Computed values

We ran PET-OMat-S (machine-learned potential) on CaLaIrCo (No. 38) and found that its shear modulus (VRH average) is 20.44 GPa, its Young's modulus (Voigt–Reuss–Hill average) is 54.50 GPa, its Poisson's ratio (Hill) is 0.333, its polycrystalline longitudinal sound velocity is 3.317 km/s, its transverse acoustic velocity v_T in polycrystalline form is 1.660 km/s and its Θ_D (elastic) is 192.0 K. When RbRuO3 (P21/c) (on the lattice of KRuO3) is calculated with DFT-PBEsol (remark: doubtful), the highest spin moment of any atom is 0.462 μ_B.